DFT results

GGA-PBEsol gives the band of the O-H stretch of OH bonded to Si (2 modes per cell) at the reacting site after the step O-H* + O-HfBr3* → (O)2HfBr2* + HBr (earlier: HfBr4 binds at O-H and loses Br as HBr) on amorphous SiO₂ surface model (OH coverage = 4.1 nm⁻²) (supercell cross-section 1.5 nm²) (remark: such values missed their lab check in r2SCAN+rVV10; one small patch, and a learned potential made the glass; the product may have lower forms) a harmonic wavenumber (intensity-weighted mean) of 3722 cm-1.